First-principles data

Calculations on the gas-phase protolysis Ir(CH2CHCHCH2)Cp + HCl → Ir(CH2CHCHCH2)Cl + CpH with transition-state theory with Eckart tunneling on PW6B95-D3(BJ)//ωB97X-D3(BJ) (remark: the same calculation in ωB97M-V missed its lab check on rates) yield a log10 of the high-pressure-limit rate constant (cm³ molecule⁻¹ s⁻¹) at 100 °C of -29.6, a log10 of the high-pressure-limit rate constant (cm³ molecule⁻¹ s⁻¹) at 200 °C of -26.1, a log10 of the high-pressure-limit rate constant (cm³ molecule⁻¹ s⁻¹) at 300 °C of -23.7 and a log10 of the high-pressure-limit rate constant (cm³ molecule⁻¹ s⁻¹) at 400 °C of -22.0.
With transition-state theory with Eckart tunneling on ωB97M-V//ωB97X-D3(BJ), we obtain for the gas-phase conversion of MoBr₄ to Mo(OOH)Br₃ via protonolysis by H₂O₂ with release of HBr (remark: this method missed its lab check on rates) a log10 of the high-pressure-limit rate constant (cm³ molecule⁻¹ s⁻¹) at 100 °C of -15.9, a log10 of the high-pressure-limit rate constant (cm³ molecule⁻¹ s⁻¹) at 200 °C of -15.5, a log10 of the high-pressure-limit rate constant (cm³ molecule⁻¹ s⁻¹) at 300 °C of -15.2 and a log10 of the high-pressure-limit rate constant (cm³ molecule⁻¹ s⁻¹) at 400 °C of -14.9.
Calculations on the bimolecular gas-phase exchange ZnCl₂ + SiH₂I₂ → ZnClI + SiH₂ClI with transition-state theory with Eckart tunneling on CCSD(T)//ωB97X-D3(BJ) (remark: not checked against measurements; its basis overbinds saddles with such heavy atoms, so the barrier is probably too low) yield a log10 of the high-pressure-limit rate constant (cm³ molecule⁻¹ s⁻¹) at 100 °C of -19.8, a log10 of the high-pressure-limit rate constant (cm³ molecule⁻¹ s⁻¹) at 200 °C of -18.5, a log10 of the high-pressure-limit rate constant (cm³ molecule⁻¹ s⁻¹) at 300 °C of -17.7 and a log10 of the high-pressure-limit rate constant (cm³ molecule⁻¹ s⁻¹) at 400 °C of -17.1.
Calculations on the gas-phase conversion of MoO(NH₂)₂Cl₂ to MoO(NH₂)₃Cl via protonolysis by NH₃ with release of HCl with transition-state theory with Eckart tunneling on ωB97M-V//ωB97X-D3(BJ) (remark: this method missed its lab check on rates; a lower saddle may exist) yield a log10 of the high-pressure-limit rate constant (cm³ molecule⁻¹ s⁻¹) at 100 °C of -20.3, a log10 of the high-pressure-limit rate constant (cm³ molecule⁻¹ s⁻¹) at 200 °C of -18.9, a log10 of the high-pressure-limit rate constant (cm³ molecule⁻¹ s⁻¹) at 300 °C of -18.1 and a log10 of the high-pressure-limit rate constant (cm³ molecule⁻¹ s⁻¹) at 400 °C of -17.4.
Calculations on the gas-phase conversion of TiI₄ to Ti(PH₂)I₃ via protonolysis by PH₃ with release of HI with transition-state theory with Eckart tunneling on CCSD(T)//ωB97X-D3(BJ) (remark: the same calculation in ωB97M-V missed its lab check on rates; its basis overbinds saddles with such heavy atoms, so the barrier is probably too low) yield a log10 of the high-pressure-limit rate constant (cm³ molecule⁻¹ s⁻¹) at 100 °C of -33.8, a log10 of the high-pressure-limit rate constant (cm³ molecule⁻¹ s⁻¹) at 200 °C of -29.3, a log10 of the high-pressure-limit rate constant (cm³ molecule⁻¹ s⁻¹) at 300 °C of -26.3 and a log10 of the high-pressure-limit rate constant (cm³ molecule⁻¹ s⁻¹) at 400 °C of -24.2.
With transition-state theory with Eckart tunneling on PBE0-D3(BJ)//ωB97X-D3(BJ), we obtain for the gas-phase reaction Hf(CH3O)(MeCp)2(CH3) + HOSiH2OSiH2OH → Hf(OSiH2OSiH2OH)(MeCp)2(CH3) + CH3OH (path: proton relay through the neighboring OH; second reactant: a molecular model of a pair of neighbouring silanols; surface modeled: silica) (remark: not checked against measurements; the direct proton transfer may be lower; overstated, as the saddle lies below the reactants) a log10 of the high-pressure-limit rate constant (cm³ molecule⁻¹ s⁻¹) at 100 °C of -18.1, a log10 of the high-pressure-limit rate constant (cm³ molecule⁻¹ s⁻¹) at 200 °C of -18.3, a log10 of the high-pressure-limit rate constant (cm³ molecule⁻¹ s⁻¹) at 300 °C of -18.3 and a log10 of the high-pressure-limit rate constant (cm³ molecule⁻¹ s⁻¹) at 400 °C of -18.4.
Calculations on the gas-phase ligand exchange V(N(CH3)2)4 + Si2H6 → VH(N(CH3)2)3 + CH3N(CH3)SiH2SiH3 with transition-state theory with Eckart tunneling on ωB97M-V//ωB97X-D3(BJ) (remark: not checked against measurements) yield a log10 of the high-pressure-limit rate constant (cm³ molecule⁻¹ s⁻¹) at 100 °C of -22.7, a log10 of the high-pressure-limit rate constant (cm³ molecule⁻¹ s⁻¹) at 200 °C of -21.2, a log10 of the high-pressure-limit rate constant (cm³ molecule⁻¹ s⁻¹) at 300 °C of -20.1 and a log10 of the high-pressure-limit rate constant (cm³ molecule⁻¹ s⁻¹) at 400 °C of -19.4.
With transition-state theory with Eckart tunneling on PW6B95-D3(BJ)//ωB97X-D3(BJ), we obtain for the gas-phase protolysis Ta(CH3O)3Cl2 + CH3OH → Ta(CH3O)4Cl + HCl (remark: the same calculation in ωB97M-V missed its lab check on rates; overstated, as the saddle lies below the reactants) a log10 of the high-pressure-limit rate constant (cm³ molecule⁻¹ s⁻¹) at 100 °C of -14.9, a log10 of the high-pressure-limit rate constant (cm³ molecule⁻¹ s⁻¹) at 200 °C of -14.8, a log10 of the high-pressure-limit rate constant (cm³ molecule⁻¹ s⁻¹) at 300 °C of -14.7 and a log10 of the high-pressure-limit rate constant (cm³ molecule⁻¹ s⁻¹) at 400 °C of -14.7.
With transition-state theory with Eckart tunneling on PBE0-D3(BJ)//ωB97X-D3(BJ), we obtain for the gas-phase silylation Rh(hfac)(CO)2 + SiH2Cl2 → Rh(SiHCl2)(CO)2 + Hhfac (Hhfac: hexafluoroacetylacetone (enol), hfac: hexafluoroacetylacetonate) (remark: not checked against measurements) a log10 of the high-pressure-limit rate constant (cm³ molecule⁻¹ s⁻¹) at 100 °C of -27.1, a log10 of the high-pressure-limit rate constant (cm³ molecule⁻¹ s⁻¹) at 200 °C of -24.5, a log10 of the high-pressure-limit rate constant (cm³ molecule⁻¹ s⁻¹) at 300 °C of -22.8 and a log10 of the high-pressure-limit rate constant (cm³ molecule⁻¹ s⁻¹) at 400 °C of -21.6.
Calculations on the gas-phase silylation Ru(Me-amd)2(CO)2 + SiH2Cl2 → Ru(Me-amd)(SiHCl2)(CO)2 + HMe-amd (HMe-amd: N,N'-dimethylacetamidine, Me-amd: N,N'-dimethylacetamidinate) with transition-state theory with Eckart tunneling on r2SCAN-D4//ωB97X-D3(BJ) (remark: not checked against measurements; part of the path wasn't followed, so the barrier may be higher) yield a log10 of the high-pressure-limit rate constant (cm³ molecule⁻¹ s⁻¹) at 100 °C of -23.9, a log10 of the high-pressure-limit rate constant (cm³ molecule⁻¹ s⁻¹) at 200 °C of -22.3, a log10 of the high-pressure-limit rate constant (cm³ molecule⁻¹ s⁻¹) at 300 °C of -21.3 and a log10 of the high-pressure-limit rate constant (cm³ molecule⁻¹ s⁻¹) at 400 °C of -20.5.
With transition-state theory with Eckart tunneling on r2SCAN-D4//ωB97X-D3(BJ), we obtain for the bimolecular gas-phase exchange WO(CH₃)₂F₂ + Al(CH₃)₃ → WO(CH₃)₃F + Al(CH₃)₂F (remark: not checked against measurements; in ωB97M-V at 300 °C it's limited by collisions, so only an upper bound; overstated, as the saddle lies below the reactants) a log10 of the high-pressure-limit rate constant (cm³ molecule⁻¹ s⁻¹) at 100 °C of -9.5, a log10 of the high-pressure-limit rate constant (cm³ molecule⁻¹ s⁻¹) at 200 °C of -9.9, a log10 of the high-pressure-limit rate constant (cm³ molecule⁻¹ s⁻¹) at 300 °C of -10.7 and a log10 of the high-pressure-limit rate constant (cm³ molecule⁻¹ s⁻¹) at 400 °C of -11.3.
Calculations on the gas-phase conversion of Ti(NH₂)₂I₂ to Ti(NH₂)₃I via protonolysis by NH₃ with release of HI with transition-state theory with Eckart tunneling on ωB97M-V//ωB97X-D3(BJ) (remark: this method missed its lab check on rates) yield a log10 of the high-pressure-limit rate constant (cm³ molecule⁻¹ s⁻¹) at 100 °C of -20.7, a log10 of the high-pressure-limit rate constant (cm³ molecule⁻¹ s⁻¹) at 200 °C of -19.2, a log10 of the high-pressure-limit rate constant (cm³ molecule⁻¹ s⁻¹) at 300 °C of -18.2 and a log10 of the high-pressure-limit rate constant (cm³ molecule⁻¹ s⁻¹) at 400 °C of -17.4.
Calculations on the bimolecular gas-phase exchange Mo(CH₂CHCH₂)₄ + AlH₃ → MoH(CH₂CHCH₂)₃ + AlH₂(CH₂CHCH₂) with transition-state theory with Eckart tunneling on r2SCAN-D4//ωB97X-D3(BJ) (remark: not checked against measurements; a lower saddle may exist; one step's saddle wasn't found in DFT; the pair may be trapped as a complex) yield a log10 of the high-pressure-limit rate constant (cm³ molecule⁻¹ s⁻¹) at 100 °C of -14.1, a log10 of the high-pressure-limit rate constant (cm³ molecule⁻¹ s⁻¹) at 200 °C of -13.8, a log10 of the high-pressure-limit rate constant (cm³ molecule⁻¹ s⁻¹) at 300 °C of -13.6 and a log10 of the high-pressure-limit rate constant (cm³ molecule⁻¹ s⁻¹) at 400 °C of -13.5.
With transition-state theory with Eckart tunneling on PBE0-D3(BJ)//ωB97X-D3(BJ) (ωB97X-V for some structures), we obtain for the gas-phase ligand exchange RuOF4 + Zn(C2H5)2 → RuO(C2H5)F3 + Zn(C2H5)F (remark: not checked against measurements; a lower saddle may exist; overstated, as the saddle lies below the reactants) a log10 of the high-pressure-limit rate constant (cm³ molecule⁻¹ s⁻¹) at 100 °C of -13.6, a log10 of the high-pressure-limit rate constant (cm³ molecule⁻¹ s⁻¹) at 200 °C of -13.9, a log10 of the high-pressure-limit rate constant (cm³ molecule⁻¹ s⁻¹) at 300 °C of -14.1 and a log10 of the high-pressure-limit rate constant (cm³ molecule⁻¹ s⁻¹) at 400 °C of -14.2.
With transition-state theory with Eckart tunneling on PBE0-D3(BJ)//ωB97X-D3(BJ), we obtain for the bimolecular gas-phase exchange WH₂Br₃ + AlH₃ → WH₃Br₂ + AlH₂Br (remark: not checked against measurements; in ωB97M-V at 300 °C it's limited by collisions, so only an upper bound; overstated, as the saddle lies below the reactants; the pair may be trapped as a complex; strong spin-orbit coupling is left out) a log10 of the high-pressure-limit rate constant (cm³ molecule⁻¹ s⁻¹) at 100 °C of -9.4, a log10 of the high-pressure-limit rate constant (cm³ molecule⁻¹ s⁻¹) at 200 °C of -9.3, a log10 of the high-pressure-limit rate constant (cm³ molecule⁻¹ s⁻¹) at 300 °C of -9.3 and a log10 of the high-pressure-limit rate constant (cm³ molecule⁻¹ s⁻¹) at 400 °C of -9.3.
With transition-state theory with Eckart tunneling on ωB97M-V//ωB97X-D3(BJ), we obtain for the gas-phase protolysis Rh(hfac)(CO)2 + (CH3)2NNH2 → Rh(CH3N(CH3)NH)(CO)2 + Hhfac (Hhfac: hexafluoroacetylacetone (enol), hfac: hexafluoroacetylacetonate) (remark: this method missed its lab check on rates; a lower saddle may exist; one step's saddle wasn't found in DFT) a log10 of the high-pressure-limit rate constant (cm³ molecule⁻¹ s⁻¹) at 100 °C of -21.8, a log10 of the high-pressure-limit rate constant (cm³ molecule⁻¹ s⁻¹) at 200 °C of -20.6, a log10 of the high-pressure-limit rate constant (cm³ molecule⁻¹ s⁻¹) at 300 °C of -19.7 and a log10 of the high-pressure-limit rate constant (cm³ molecule⁻¹ s⁻¹) at 400 °C of -19.1.
Calculations on the bimolecular oxidative-addition reaction between Pt(CH₃)₂(CO)(g) and CH₃OH(g) producing PtH(CH₃O)(CH₃)₂(CO)(g) with transition-state theory with Eckart tunneling on r2SCAN-D4//ωB97X-D3(BJ) (remark: the same calculation in ωB97M-V missed its lab check on rates; may be far slower at low pressure) yield a log10 of the high-pressure-limit rate constant (cm³ molecule⁻¹ s⁻¹) at 100 °C of -26.0, a log10 of the high-pressure-limit rate constant (cm³ molecule⁻¹ s⁻¹) at 200 °C of -23.6, a log10 of the high-pressure-limit rate constant (cm³ molecule⁻¹ s⁻¹) at 300 °C of -22.0 and a log10 of the high-pressure-limit rate constant (cm³ molecule⁻¹ s⁻¹) at 400 °C of -20.8.
With transition-state theory with Eckart tunneling on r2SCAN-D4//ωB97X-D3(BJ), we obtain for gas-phase AlH(CH₃)₂ + HN(CH₃)₂ ⟶ AlH(N(CH₃)₂)(CH₃) + CH₄ (remark: the same calculation in ωB97M-V missed its lab check on rates) a log10 of the high-pressure-limit rate constant (cm³ molecule⁻¹ s⁻¹) at 100 °C of -13.7, a log10 of the high-pressure-limit rate constant (cm³ molecule⁻¹ s⁻¹) at 200 °C of -13.9, a log10 of the high-pressure-limit rate constant (cm³ molecule⁻¹ s⁻¹) at 300 °C of -13.9 and a log10 of the high-pressure-limit rate constant (cm³ molecule⁻¹ s⁻¹) at 400 °C of -13.9.
Calculations on the gas-phase oxidative addition Ru(cod)(CO)2 + SiH2Cl2 → RuH(SiHCl2)(cod)(CO)2 (cod: 1,5-cyclooctadiene) with transition-state theory with Eckart tunneling on ωB97M-V//ωB97X-D3(BJ) (remark: this method missed its lab check on rates; overstated, as the saddle lies below the reactants; may be far slower at low pressure) yield a log10 of the high-pressure-limit rate constant (cm³ molecule⁻¹ s⁻¹) at 100 °C of -13.5, a log10 of the high-pressure-limit rate constant (cm³ molecule⁻¹ s⁻¹) at 200 °C of -13.9, a log10 of the high-pressure-limit rate constant (cm³ molecule⁻¹ s⁻¹) at 300 °C of -14.2 and a log10 of the high-pressure-limit rate constant (cm³ molecule⁻¹ s⁻¹) at 400 °C of -14.3.
Calculations on the bimolecular oxidative-addition reaction between Ir(CH₂CHCH₂)(CO)₂(g) and HI(g) producing IrH(CH₂CHCH₂)I(CO)₂(g) with transition-state theory with Eckart tunneling on r2SCAN-D4//ωB97X-D3(BJ) (remark: the same calculation in ωB97M-V missed its lab check on rates; overstated, as the saddle lies below the reactants; may be far slower at low pressure) yield a log10 of the high-pressure-limit rate constant (cm³ molecule⁻¹ s⁻¹) at 100 °C of -9.9, a log10 of the high-pressure-limit rate constant (cm³ molecule⁻¹ s⁻¹) at 200 °C of -10.6, a log10 of the high-pressure-limit rate constant (cm³ molecule⁻¹ s⁻¹) at 300 °C of -11.1 and a log10 of the high-pressure-limit rate constant (cm³ molecule⁻¹ s⁻¹) at 400 °C of -11.4.
With transition-state theory with Eckart tunneling on ωB97M-V//ωB97X-D3(BJ), we obtain for the gas-phase protolysis GeClI3 + HI → GeI4 + HCl (remark: this method missed its lab check on rates) a log10 of the high-pressure-limit rate constant (cm³ molecule⁻¹ s⁻¹) at 100 °C of -34.5, a log10 of the high-pressure-limit rate constant (cm³ molecule⁻¹ s⁻¹) at 200 °C of -30.0, a log10 of the high-pressure-limit rate constant (cm³ molecule⁻¹ s⁻¹) at 300 °C of -27.1 and a log10 of the high-pressure-limit rate constant (cm³ molecule⁻¹ s⁻¹) at 400 °C of -25.1.
Calculations on the gas-phase conversion of HfI₄ to Hf(OOH)I₃ via protonolysis by H₂O₂ with release of HI with transition-state theory with Eckart tunneling on ωB97M-V//ωB97X-D3(BJ) (remark: this method missed its lab check on rates) yield a log10 of the high-pressure-limit rate constant (cm³ molecule⁻¹ s⁻¹) at 100 °C of -14.4, a log10 of the high-pressure-limit rate constant (cm³ molecule⁻¹ s⁻¹) at 200 °C of -14.3, a log10 of the high-pressure-limit rate constant (cm³ molecule⁻¹ s⁻¹) at 300 °C of -14.2 and a log10 of the high-pressure-limit rate constant (cm³ molecule⁻¹ s⁻¹) at 400 °C of -14.1.
Calculations on the gas-phase conversion of InH₂Cl to InH₃ via protonolysis by H₂ with release of HCl with transition-state theory with Eckart tunneling on PBE0-D3(BJ)//ωB97X-D3(BJ) (remark: the same calculation in ωB97M-V missed its lab check on rates) yield a log10 of the high-pressure-limit rate constant (cm³ molecule⁻¹ s⁻¹) at 100 °C of -27.3, a log10 of the high-pressure-limit rate constant (cm³ molecule⁻¹ s⁻¹) at 200 °C of -23.9, a log10 of the high-pressure-limit rate constant (cm³ molecule⁻¹ s⁻¹) at 300 °C of -21.8 and a log10 of the high-pressure-limit rate constant (cm³ molecule⁻¹ s⁻¹) at 400 °C of -20.2.
Calculations on the gas-phase protolysis Ir(CH2CHCHCH2)Cp + N2H4 → Ir(CH2CHCHCH2)(NH2NH) + CpH with transition-state theory with Eckart tunneling on PBE0-D3(BJ)//ωB97X-D3(BJ) (remark: the same calculation in ωB97M-V missed its lab check on rates) yield a log10 of the high-pressure-limit rate constant (cm³ molecule⁻¹ s⁻¹) at 100 °C of -33.1, a log10 of the high-pressure-limit rate constant (cm³ molecule⁻¹ s⁻¹) at 200 °C of -29.2, a log10 of the high-pressure-limit rate constant (cm³ molecule⁻¹ s⁻¹) at 300 °C of -26.7 and a log10 of the high-pressure-limit rate constant (cm³ molecule⁻¹ s⁻¹) at 400 °C of -24.9.
Calculations on the gas-phase ligand exchange NbCl5 + GeH4 → NbHCl4 + GeH3Cl with transition-state theory with Eckart tunneling on CCSD(T)//ωB97X-D3(BJ) (remark: not checked against measurements; its basis overbinds saddles with such heavy atoms, so the barrier is probably too low) yield a log10 of the high-pressure-limit rate constant (cm³ molecule⁻¹ s⁻¹) at 100 °C of -25.7, a log10 of the high-pressure-limit rate constant (cm³ molecule⁻¹ s⁻¹) at 200 °C of -23.0, a log10 of the high-pressure-limit rate constant (cm³ molecule⁻¹ s⁻¹) at 300 °C of -21.2 and a log10 of the high-pressure-limit rate constant (cm³ molecule⁻¹ s⁻¹) at 400 °C of -19.9.
Calculations on the gas-phase reaction between RhH(PF₃)₄ and atomic H yielding Rh(PF₃)₄ and H₂ by abstraction with transition-state theory with Eckart tunneling on PBE0-D3(BJ)//ωB97X-D3(BJ) (remark: not checked against measurements) yield a log10 of the high-pressure-limit rate constant (cm³ molecule⁻¹ s⁻¹) at 100 °C of -10.0, a log10 of the high-pressure-limit rate constant (cm³ molecule⁻¹ s⁻¹) at 200 °C of -10.1, a log10 of the high-pressure-limit rate constant (cm³ molecule⁻¹ s⁻¹) at 300 °C of -10.1 and a log10 of the high-pressure-limit rate constant (cm³ molecule⁻¹ s⁻¹) at 400 °C of -10.1.
With transition-state theory with Eckart tunneling on r2SCAN-D4//ωB97X-D3(BJ), we obtain for the gas-phase ligand exchange InCl3 + SiH(CH3)3 → InHCl2 + SiCl(CH3)3 (remark: not checked against measurements) a log10 of the high-pressure-limit rate constant (cm³ molecule⁻¹ s⁻¹) at 100 °C of -20.6, a log10 of the high-pressure-limit rate constant (cm³ molecule⁻¹ s⁻¹) at 200 °C of -19.3, a log10 of the high-pressure-limit rate constant (cm³ molecule⁻¹ s⁻¹) at 300 °C of -18.5 and a log10 of the high-pressure-limit rate constant (cm³ molecule⁻¹ s⁻¹) at 400 °C of -17.9.
Calculations on the gas-phase oxidative addition CoCl2 + CH4 → CoH(CH3)Cl2 with transition-state theory with Eckart tunneling on r2SCAN-D4//ωB97X-D3(BJ) (remark: the same calculation in ωB97M-V missed its lab check on rates; needs a change of spin, so may be far slower; may be far slower at low pressure) yield a log10 reaction rate constant at 100 °C in the infinite-pressure limit (spin-doublet route, k in cm³ molecule⁻¹ s⁻¹) of -31.8, a log10 reaction rate constant at 200 °C in the infinite-pressure limit (spin-doublet route, k in cm³ molecule⁻¹ s⁻¹) of -27.6, a log10 reaction rate constant at 300 °C in the infinite-pressure limit (spin-doublet route, k in cm³ molecule⁻¹ s⁻¹) of -24.8 and a log10 reaction rate constant at 400 °C in the infinite-pressure limit (spin-doublet route, k in cm³ molecule⁻¹ s⁻¹) of -22.8.
Calculations on the bimolecular gas-phase exchange ReF₆ + AlH(CH₃)₂ → ReHF₅ + Al(CH₃)₂F with transition-state theory with Eckart tunneling on PW6B95-D3(BJ)//ωB97X-D3(BJ) (remark: not checked against measurements; overstated, as the saddle lies below the reactants; strong spin-orbit coupling is left out) yield a log10 of the high-pressure-limit rate constant (cm³ molecule⁻¹ s⁻¹) at 100 °C of -13.5, a log10 of the high-pressure-limit rate constant (cm³ molecule⁻¹ s⁻¹) at 200 °C of -13.8, a log10 of the high-pressure-limit rate constant (cm³ molecule⁻¹ s⁻¹) at 300 °C of -14.0 and a log10 of the high-pressure-limit rate constant (cm³ molecule⁻¹ s⁻¹) at 400 °C of -14.0.
With transition-state theory with Eckart tunneling on ωB97M-V//ωB97X-D3(BJ), we obtain for the bimolecular gas-phase exchange Co(CH₂CHCH₂)(CO)₃ + TiCl₄ → CoCl(CO)₃ + Ti(CH₂CHCH₂)Cl₃ (remark: not checked against measurements; needs a change of spin, so may be far slower; another path, which needs no crossing of spins, may set the rate) a log10(k∞/cm³ molecule⁻¹ s⁻¹) at 100 °C on the triplet surface of -24.9, a log10(k∞/cm³ molecule⁻¹ s⁻¹) at 200 °C on the triplet surface of -22.4, a log10(k∞/cm³ molecule⁻¹ s⁻¹) at 300 °C on the triplet surface of -20.8 and a log10(k∞/cm³ molecule⁻¹ s⁻¹) at 400 °C on the triplet surface of -19.6.
With transition-state theory with Eckart tunneling on PW6B95-D3(BJ)//ωB97X-D3(BJ) (ωB97X-V for some structures), we obtain for the gas-phase ligand exchange MoO(CH3)2Cl2 + Al(CH3)3 → MoO(CH3)3Cl + Al(CH3)2Cl (remark: not checked against measurements; overstated, as the saddle lies below the reactants) a log10 of the high-pressure-limit rate constant (cm³ molecule⁻¹ s⁻¹) at 100 °C of -12.3, a log10 of the high-pressure-limit rate constant (cm³ molecule⁻¹ s⁻¹) at 200 °C of -13.0, a log10 of the high-pressure-limit rate constant (cm³ molecule⁻¹ s⁻¹) at 300 °C of -13.5 and a log10 of the high-pressure-limit rate constant (cm³ molecule⁻¹ s⁻¹) at 400 °C of -13.8.
With transition-state theory with Eckart tunneling on CCSD(T)//ωB97X-D3(BJ), we obtain for the gas-phase abstraction Ti(CH3)Cl3 + Cl → Ti(CH2)Cl3 + HCl (remark: not checked against measurements; its basis overbinds saddles with such heavy atoms, so the barrier is probably too low) a log10 of the high-pressure-limit rate constant (cm³ molecule⁻¹ s⁻¹) at 100 °C of -12.3, a log10 of the high-pressure-limit rate constant (cm³ molecule⁻¹ s⁻¹) at 200 °C of -12.2, a log10 of the high-pressure-limit rate constant (cm³ molecule⁻¹ s⁻¹) at 300 °C of -12.1 and a log10 of the high-pressure-limit rate constant (cm³ molecule⁻¹ s⁻¹) at 400 °C of -12.0.